We ran r2SCAN+D3(BJ) on AlAuSe<sub>2</sub> in P4<sub>2</sub>/m and found that its hole effective mass (harmonic mean over directions) is 0.719 m0.
We ran GGA-PBEsol on Pb2OFI in Cmme and found that its calculated band gap E<sub>g</sub> is 2.02 eV.
When ReLi<sub>2</sub>Br<sub>2</sub>Cl<sub>4</sub> in P-1 is calculated with r2SCAN+rVV10 (remark: not the ground state), the magnetic moment is 0.33 Bohr magnetons per atom.
When Cd4Se3Te in R3m is calculated with BEEF-vdW, the cell volume per atom is 32.2 A^3/atom.
We ran r²SCAN on ZrAuInCl<sub>6</sub> in P3m1 and found that its cell volume per atom is 33.1 A^3/atom.
When Au<sub>3</sub>AgBr<sub>3</sub>I in Cm is calculated with mBEEF, the calculated band gap E<sub>g</sub> is 2.85 eV.
We ran HSE06+BSE on LaBa<sub>2</sub>SbO<sub>6</sub> in Fm-3m and found that its index of refraction at 589 nm (excitons included) is 2.074.
We ran r2SCAN+rVV10 on AuPbAsO4 in P-1 and found that its cell volume per atom is 15.6 A^3/atom.
When Pt<sub>4</sub>HfYGe<sub>2</sub> in P-6m2 is calculated with HSE (remark: doubtful: it includes the strain energy of another functional's geometry), the E<sub>f</sub> is -1.10 eV per atom.
When Al2NP in Pmc21 is calculated with LDA (remark: doubtful: it includes the strain energy of another functional's geometry), the E<sub>f</sub> is -1.06 eV per atom.
We ran r²SCAN on SnCuLaS<sub>3</sub> in P2<sub>1</sub>/m (remark: doubtful: it relaxed to a cell whose proportions differ from the given one's by over 8%) and found that its calculated direct gap E<sub>g</sub>,dir is 1.944 eV.
We ran SevenNet-0 (machine-learned potential) on CuSc<sub>2</sub>O<sub>4</sub> in P4/ncc (remark: not the ground state) and found that its cell volume per atom is 11.3 A^3/atom.
We ran r²SCAN on TaCo<sub>2</sub>Si<sub>2</sub> in I4/mmm and found that its volumetric mass density is 9.472 g cm⁻³, its average nearest-neighbor distance is 2.315 angstrom, its lattice parameter a is 3.589 angstrom, its lattice parameter c is 9.663 angstrom and its average nearest-neighbor distance at the 16-coordinate Ta site is 2.897 angstrom.
We ran AM05 on rock-salt TiC in Fm-3m (-0.75% uniaxial strain parallel to [001]) and found that its density of states within about 0.2 eV of the Fermi energy is 0.149 states/eV per atom, its direction-averaged Drude plasma frequency is 3.596 eV, its free-carrier plasma energy in the ab plane is 3.606 eV, its c-axis Drude plasma frequency is 3.576 eV, its orientation-averaged ρλ product is 23.43 10⁻¹⁶ Ω m² and its basal-plane ρλ is 23.02 10⁻¹⁶ Ω m².
We ran r2SCAN+D3(BJ) on Hf<sub>6</sub>TeSe<sub>3</sub> in Amm2 (+1% (001) biaxial strain) and found that its lattice parameter a is 5.096 angstrom, its cell length b is 5.096 angstrom, its lattice parameter c is 17.21 angstrom, its volumetric mass density is 10.67 g cm⁻³, its average nearest-neighbor distance is 2.770 angstrom and its shortest Te–X distance (X in the first shell) is 2.891 angstrom.
We ran SevenNet-0 (machine-learned potential) on PtV<sub>3</sub>N in Pm-3m and found that its bulk modulus K is 239 GPa.
When Mg4Te3S in Cm is calculated with PET-MAD-S 1.6 (machine-learned potential), the G<sub>VRH</sub> is 12.87 GPa, the modulus of elasticity (Hill average) is 34.80 GPa, the highest phonon frequency at q = 0 for the cell used in the calculation is 313.0 cm-1, the ΔE<sub>mix</sub> vs. P63mc MgTe and P63mc MgS is 39.57 meV/atom, the Poisson's ratio (Voigt–Reuss–Hill average) is 0.352 and the longitudinal wave speed c<sub>L</sub> in a polycrystal is 4.024 km/s.
When TiHf<sub>2</sub>Te<sub>6</sub> in P-3m1 (+2% (0001) biaxial strain) is calculated with HSE06+D3(BJ), the calculated band gap E<sub>g</sub> is 0.00 eV.
We ran GGA-PBEsol on In<sub>2</sub>Ga<sub>2</sub>YLa in P-3m1 and found that its C33 is 50.55 GPa, its C44 is 60.36 GPa, its direction-averaged Drude plasma frequency is 4.141 eV, its free-carrier plasma energy in the ab plane is 3.813 eV, its c-axis Drude plasma frequency is 4.731 eV and its orientation-averaged ρλ product is 16.98 10⁻¹⁶ Ω m².
When CsRbLi2Zn2O4 in C222 is calculated with GGA-PBEsol, the cell volume per atom is 14.4 A^3/atom.
We ran PET-OMAD-S (machine-learned potential) on Ga<sub>2</sub>In<sub>2</sub>AsSbP<sub>2</sub> in Pm and found that its lowest ω<sub>opt</sub>(Γ) (< 0 if imaginary) is 42.88 cm-1.
We ran MS0 on ZrYF<sub>6</sub> in Fm-3m and found that its density of states within about 0.2 eV of the Fermi energy is 1.010 states/eV per atom.
When CdIr<sub>5</sub> in P4/mmm is calculated with optB88-vdW, the density of states within about 0.2 eV of the Fermi energy is 1.005 states/eV per atom.
When WP2 in Cmc21 is calculated with GGA-PBEsol, the lowest ω<sub>opt</sub>(Γ) (< 0 if imaginary) is 163.9 cm-1.
We ran r²SCAN on IrNaF<sub>6</sub> in R-3 (+1.5% uniaxial strain parallel to [1-100]) (remark: doubtful: the cells may be in different spin or electronic states, so their differences needn't come from the stated change) and found that its shortest F–X distance (X in the first shell) is 1.880 angstrom, its maximum distance from F to its first-shell neighbors is 1.905 angstrom and its ⟨ε<sub>⊥</sub>⟩ is -0.020 %.
We ran r²SCAN on B4 MgSe and found that its lattice parameter a is 4.222 angstrom, its lattice parameter c is 6.813 angstrom, its volumetric mass density is 3.261 g cm⁻³, its average nearest-neighbor distance is 2.574 angstrom, its shortest Se–X distance (X in the first shell) is 2.574 angstrom and its maximum distance from Se to its first-shell neighbors is 2.581 angstrom. In experiments on MgSe (P63mc), a = 4.145, c = 6.723 Å (hexagonal). In experiments on MgSe (rock salt, Fm-3m), the density is 4.2 g/cm³.
We ran r²SCAN on AlIn<sub>3</sub>As<sub>2</sub>P<sub>2</sub> in P3m1 and found that its cell volume per atom is 25.7 A^3/atom.
We ran GGA-PBEsol on Fr2Rb2Cu3AgTe4 in Cm and found that its cell volume per atom is 32.5 A^3/atom.
When NaMg2AlS4 in I-42m is calculated with r2SCAN+D4, the cell volume per atom is 22.3 A^3/atom.
We ran rev-vdW-DF2 on Ba2MgS2Br2 in I4/mmm and found that its cell volume per atom is 29.9 A^3/atom.
We ran PBEsol+D3(BJ) on HgCdS<sub>2</sub> in I-42d and found that its E<sub>f</sub> is -0.47 eV per atom.
When Mg2Pb3S5 in R-3m is calculated with HSE, the calculated band gap E<sub>g</sub> is 0.74 eV.